At the HSE06 level, the neutral Si self-interstitial in La$_{3}$Pt$_{2}$Si$_{4}$ (space group C2/m) (27-atom cell) shows an electronic density of states near the Fermi level (within about 0.4 eV) of 0.415 states/eV per atom. According to r2SCAN+rVV10, a WCo$_{2}$Ni(100) slab (space group I4/mmm) (9.0 Å film) has an electronic density of states near the Fermi level (within about 0.2 eV) of 1.297 states/eV per atom.